Simulation summary

formula  symmetry  functional  result
K2W2O7  P21/c  r2SCAN + SOC  spin splitting of the valence band 0.00 meV; linear spin-splitting coefficient for holes 0.00 eV Å; conduction-electron spin splitting 0.00 meV; conduction-band spin-splitting coefficient α 0.00 eV Å
cubic ScMgRhSn  F-43m  r2SCAN + SOC  spin splitting of the valence band 3 meV; conduction-electron spin splitting 2 meV
triclinic C16H15BrN2OS2  P-1  r2SCAN + SOC  spin splitting of the valence band 0.00 meV; linear spin-splitting coefficient for holes 0.00 eV Å; conduction-electron spin splitting 0.00 meV; conduction-band spin-splitting coefficient α 0.00 eV Å
orthorhombic Sr2BiAlTe5  Cmc21  r2SCAN + SOC  spin splitting of the valence band 28 meV; linear spin-splitting coefficient for holes 0.65 eV Å; conduction-electron spin splitting 18 meV; conduction-band spin-splitting coefficient α 0.47 eV Å